Calculated properties

Task: estimate the RPBE//rev-vdW-DF2 result for the reaction Ru(tmm)(CO)3* → Ru(CH2C(CH)CH2)(CO)3* + H* on Ru(0001) precovered with 3.1 tmm per nm² (1.59 nm² cell, tmm: trimethylenemethane) (remark: the reactant is unbound in this method, so this means little).
Answer: activation barrier relative to the adsorbed reactant 3.53 eV

Q: What does optB88-vdW//rev-vdW-DF2 give for cyclo[C(CHCH)CCCHCHCH]* → cyclo[C(CHC)CCCHCHCH]* + H* on Mo(321) (remark: the same calculation in rev-vdW-DF2 missed its lab check)?
A: The activation barrier relative to the adsorbed reactant is 0.46 eV.